Q: What does r²SCAN+U give for Ba2NiSbO6 (Fm-3m)?
A: The ΔH_f is -2.2 eV per atom.